Compound & Case & Functional & Remark & Result \\
\hline
the gas-phase protolysis AlH(CH3)2 + CH3C(O)OH → Al(CH3C(O)O)(CH3)2 + H2 & - & ωB97X-D3(BJ) & - & entropy of the singlet transition state relative to the separated reactants at 298 K and 1 bar -181.3 J/(mol K); zero-point energy of the singlet transition state relative to the separated reactants -1.9 kJ mol⁻¹ \\
the gas-phase abstraction Cu(iPr-amd) + NH2 → Cu(CH3CH(CH2)NC(CH3)NCH(CH3)CH3) + NH3 & iPr-amd: N,N'-diisopropylacetamidinate & ωB97X-D3(BJ) & - & entropy change from separated reactants to the transition state on the doublet potential energy surface at 298 K and 1 bar -162.4 J/(mol K); zero-point vibrational energy contribution to the enthalpy of activation from separated reactants along the doublet path 0.6 kJ mol⁻¹ \\
gas-phase abstraction Pt(acac)2 + O → Pt(CH3C(O)CHC(CH2)O)(acac) + OH & acac: acetylacetonate & ωB97X-D3(BJ) & - & standard entropy of activation at 298 K (p° = 1 bar) on the triplet surface with respect to infinitely separated reactants -107.2 J/(mol K); change in zero-point energy on going from the free reactants to the triplet transition state -15.8 kJ mol⁻¹ \\
gas-phase reaction TaBr2F3 + HF → TaBrF4 + HBr & - & ωB97X-D3(BJ) & - & entropy of the singlet transition state relative to the separated reactants at 298 K and 1 bar -147.9 J/(mol K); zero-point energy of the singlet transition state relative to the separated reactants -4.5 kJ mol⁻¹ \\
gas-phase oxygen transfer Ir(acac)(cod) + N2O → IrO(acac)(cod) + N2 & acac: acetylacetonate, cod: 1,5-cyclooctadiene & ωB97X-D3(BJ) & spin-contaminated & entropy of the singlet transition state relative to the separated reactants at 298 K and 1 bar -146.7 J/(mol K); zero-point energy of the singlet transition state relative to the separated reactants -6.1 kJ mol⁻¹ \\
gas-phase reaction Ta(CH3)3Cl2 + N2H4 → Ta(NH2NH)(CH3)2Cl2 + CH4 & - & ωB97X-D3(BJ) & - & entropy of the singlet transition state relative to the separated reactants at 298 K and 1 bar -206.6 J/(mol K); zero-point energy of the singlet transition state relative to the separated reactants 5.5 kJ mol⁻¹ \\
the gas-phase protolysis MoO2(acac)2 + (CH3)3CNH2 → MoO2((CH3)3CNH)(acac) + Hacac & Hacac: acetylacetone (enol), acac: acetylacetonate & ωB97X-D3(BJ) & - & entropy of the singlet transition state relative to the separated reactants at 298 K and 1 bar -200.0 J/(mol K); zero-point energy of the singlet transition state relative to the separated reactants 0.6 kJ mol⁻¹ \\
vapor-phase oxidative addition (OA) step RuCl2(CO)2 + SiH2Cl2 → Ru(SiH2Cl)Cl3(CO)2 & - & ωB97X-D3(BJ) (ωB97X-V for some structures) & - & standard entropy of activation at 298 K (p° = 1 bar) on the triplet surface with respect to infinitely separated reactants -158.3 J/(mol K); change in zero-point energy on going from the free reactants to the triplet transition state -1.2 kJ mol⁻¹ \\
the gas-phase protolysis Ti(CH3)Cl3 + HCOOH → Ti(HCOO)Cl3 + CH4 & - & ωB97X-D3(BJ) & - & entropy of the singlet transition state relative to the separated reactants at 298 K and 1 bar -182.8 J/(mol K); zero-point energy of the singlet transition state relative to the separated reactants -1.6 kJ mol⁻¹ \\
gas-phase protolysis RuCp2 + HBr → RuCpBr + CpH & - & ωB97X-D3(BJ) & - & entropy of the singlet transition state relative to the separated reactants at 298 K and 1 bar -125.4 J/(mol K); zero-point energy of the singlet transition state relative to the separated reactants 9.1 kJ mol⁻¹ \\
gas-phase reaction TaBr4Cl + HCl → TaBr3Cl2 + HBr & - & ωB97X-D3(BJ) & - & entropy of the singlet transition state relative to the separated reactants at 298 K and 1 bar -142.8 J/(mol K); zero-point energy of the singlet transition state relative to the separated reactants -3.5 kJ mol⁻¹ \\
the gas-phase insertion SiHCl3 + GeH2 → GeH2ClSiHCl2 & - & ωB97X-D3(BJ) & - & entropy of the singlet transition state relative to the separated reactants at 298 K and 1 bar -154.0 J/(mol K); zero-point energy of the singlet transition state relative to the separated reactants 8.6 kJ mol⁻¹ \\